crystal; symmetry; method; remark; bulk/shear modulus ratio; speed of sound (longitudinal) [km s⁻¹]; transverse speed of sound [km s⁻¹]; mean sound speed [km s⁻¹]; Debye temperature T_D [K]; glass limit of κ_lat [W/mK]
tetragonal ScVP (scandium vanadium phosphide); P4/nmm; DFT-r2SCAN; metallic, and in good metals electrons carry most of the heat; 1.78; 7.51; 4.26; 4.73; 568; 1.4